Calculated properties

At the HISS level, an O vacancy with added 2 H near the interface of amorphous Al2O3 on amorphous InGa3Zn2O8 (4.9 Å into the amorphous InGa3Zn2O8 from interface 1) (remark: one site in one model; the glass itself may hold the carrier; the passivant doesn't stay bonded at the defect; a nearby site is lower; a lower state of another sort isn't counted; includes a wider rearrangement of the stack; an unsure charge correction; the same calculation in HSE06 missed its lab check) shows a transition level above valence band of amorphous InGa3Zn2O8 (+4/+3) of 3.36 eV.

According to HISS, a single oxygen vacancy with an added NH unit near the amorphous HfO2/amorphous InGa3Zn2O8 heterointerface (0.7 Å into the amorphous InGa3Zn2O8 from interface 1) (remark: one site in one model; a metastable level in HSE06; the glass itself may hold the carrier; the passivant doesn't stay bonded at the defect; includes a wider rearrangement of the stack; the same calculation in HSE06 missed its lab check) has a transition level above valence band of amorphous InGa3Zn2O8 (+3/+2) of 3.07 eV.